{"formula": "rock salt yttrium monosulphide", "case": "(001) face, 13.6 Å thick film", "xc": "r²SCAN+SOC", "calculated E_g [eV]": 0.00, "expt.": "bulk YS (Fm-3m): band gap 0 eV (a metal, no gap)"}
{"formula": "CuGd3O6", "sg": "P-1", "case": "(110) face, 8.8 Å thick film", "xc": "r2SCAN", "remark": "doubtful: the cells may differ in a second way, such as a distortion that only some of them made, so their differences needn't come from the stated change", "calculated E_g [eV]": 0.75}
{"formula": "ordered Cd0.5Hg0.5Te", "sg": "I-42d", "case": "(110) face, 11.5 Å thick film", "xc": "EV93", "calculated E_g [eV]": 1.08}
{"formula": "SrPdCuGe2", "sg": "I-4m2", "case": "(100) surface, 6.5 Å film", "xc": "PBEsol", "calculated E_g [eV]": 0.00}